With r2SCAN meta-GGA, we obtain for O replacing As in Ga7AlAs8 (gallium aluminum arsenide) (space group F-43m) (ordered alloy, 16e site, 1 Al + 3 Ga neighbours at a mean 2.45 Å) a QTAIM charge of the O atom with the defect in the +1 charge state of -1.47 e and a QTAIM charge of the O atom with the defect in the -1 charge state of -1.51 e.